First-principles data

crystal & case & method & core-level C 1s binding energy (from the Fermi level, calibrated to one measured line) [eV] \\
\hline
bare Cu(111) & C atom (bonded to 3 H and Cl) of intact adsorbed CH3Cl, coverage 1.14 per nm² & RPBE ΔSCF on r²SCAN+rVV10 geometries & 285.72 \\